Al2Ga2As3P in No. 6 by PBE0@PBE → calculated band gap 2.4 eV
Be2KBO3F2 in No. 155, V_K^{×} defect, 36-atom supercell by PBE → total spin moment m_s of the cell 1 μ_B, maximum atom-resolved spin moment 0.079 μ_B
Al7Te10 in No. 155, V_Te^{×} defect (site 1 of 5), supercell of 34 atoms, under tellurium-rich conditions by PET-MAD-S 1.6 (machine-learned potential) → energy of formation 2.9 eV
Cd2STe in No. 156 by HSE06 → calculated direct gap E_g,dir 0.984 eV
hcp ruthenium metal (11-20), film 6.8 angstroms in thickness by PBEsol → density of states N(E) averaged over approximately E_F ± 0.2 eV 1.472 states/eV per atom
AlGaInAs3 (11-20) in No. 156, film 6.2 angstroms in thickness by PBE → E_vac − E_CBM 4.7 eV
Al3PSb2 in Cm, As substituting for P, 1 in 5 by PBE0 → calculated largest energy gap near the Fermi level 2.399 eV, calculated highest occupied to lowest unoccupied eigenvalue gap 2.399 eV
FeMnTe2 (10-10) in No. 164, film 10.8 angstroms in thickness by PBE → specific surface energy 0.5 J/m2
NbTaC in No. 156 by SevenNet-l3i5 (machine-learned potential) → Hill-averaged shear modulus G_H 86.64 GPa, Hill-averaged Young's modulus 229.8 GPa, c11 336.4 GPa, c12 129.2 GPa, c13 163.5 GPa, c33 417.0 GPa
Ba2TiNbO6 in P4/mmm, neutral Ba vacancy, 30-atom cell, from the pure elements by vdW-DF2 (remark: doubtful: it includes the strain energy of another functional's geometry) → energy of formation 4.0 eV
Na4SSe (101) in No. 123, film 3.8 angstroms in thickness by AM05 → calculated direct gap E_g,dir 2.566 eV
corundum-type indium sesquioxide (0001), film 9.8 angstroms in thickness by CHGNet 0.3.0 (machine-learned potential) → specific surface energy 0.8 J/m2
Ag2BaS2 in No. 164 by HSE06@PBE → calculated direct gap E_g,dir 1.898 eV
nickel trialuminide (11-20) in No. 166, film 8.6 angstroms in thickness by PBE → work function φ 4.2 eV
Mo3S4Se2, freestanding sheet by PBE0@PBE (remark: doubtful) → ionisation energy 6.0 eV
strontium titanium oxide in No. 123, N_O defect (site 2 of 2), doped with 8.33% nitrogen and biaxially strained by +1% in the (001) plane by PBE → calculated largest energy gap near the Fermi level 1.261 eV, calculated highest occupied to lowest unoccupied eigenvalue gap 0.000 eV [lab value: undoped SrTiO3 (perovskite, Pm-3m): band gap 3.25 eV (indirect)]